Calculated properties

antifluorite Mg$_{2}$C by PBEsol -> volume 13 Å³ per atom